{"formula": "tetragonal MnNi2Pd intermetallic", "sg": "P4/mmm", "xc": "r²SCAN", "average volume per atom [Å3/atom]": 12.5}
{"formula": "monoclinic calcium cobalt oxide (Ca3Co5O10)", "sg": "Cm", "xc": "r2SCAN+U", "average volume per atom [Å3/atom]": 10.6}
{"formula": "Li2NiFeO4", "sg": "I-4m2", "xc": "r²SCAN", "average volume per atom [Å3/atom]": 8.4}
{"formula": "monoclinic chromium hydride (Cr2H5)", "sg": "C2/c", "xc": "r²SCAN", "heat of formation [eV/atom]": 0.09}
{"formula": "Ca2Ge3O8", "sg": "R-3m", "xc": "HSE06", "average volume per atom [Å3/atom]": 11.7}
{"formula": "trigonal beryllium vanadium oxide (BeVO2)", "sg": "P3m1", "xc": "r2SCAN+U", "maximum atomic magnetic moment μ_max [μB]": 1.98, "μ_0M_s [T]": 0.00, "min(E_non-FM) − EFM [meV per magnetic atom]": -326}
{"formula": "hexagonal tantalum molybdenum sulfide (Ta2MoS6)", "sg": "P63/mcm", "xc": "PBE", "average volume per atom [Å3/atom]": 21.6}
{"formula": "rhombohedral calcium thorium phosphide (Ca2ThP2)", "sg": "R-3m", "xc": "r2SCAN+rVV10", "magnetic moment [Bohr magnetons per atom]": 0.00}